SnSi4Ge4C [Cm, no. 8] | r2SCAN | mean distance from Si to its nearest neighbour: 2.193 Å | mean distance from Ge to its nearest neighbour: 2.373 Å